Computed values

- V_N near the interfaces of SiO$_2$ on polar-terminated Al$_{0.25}$Ga$_{0.75}$N, 3.9 Å into the Al0.25Ga0.75N from interface 1, the metal face, (0001), of Al0.25Ga0.75N against SiO2, at a site bonded to 2 Al + 2 Ga: TASK (remark: one site in one model; shallow levels aren't counted; includes a wider rearrangement of the stack) stable charge with the Fermi level at the VBM of Al0.25Ga0.75N 3 e, stable charge with the Fermi level at the CBM of Al0.25Ga0.75N -1 e